Computed values

We ran B1WC on GaBN2 (P-4m2) (+1% uniaxial strain along [110]) and found that its calculated band gap is 4.26 eV.
When Sc₆Ni₂Ru₃ (Immm) is calculated with r2SCAN, the volume is 17.3 Å3/atom.